Formula & Symmetry & System & Theory & Net moment [μB/atom] \\
\hline
tetragonal manganese aluminum & #123 & -1.5% [001] uniaxial strain & r2SCAN & 1.32 \\
trigonal CaFeTeO$_{6}$ & #149 & all spins aligned parallel & B3PW91 & 0.22 \\
Na2IrF6 & P-31m & - & SOGGA & 0.11 \\
KFeSe2 & C2/c & +1.5% biaxial strain in the (001) plane & LDA & 0.00 \\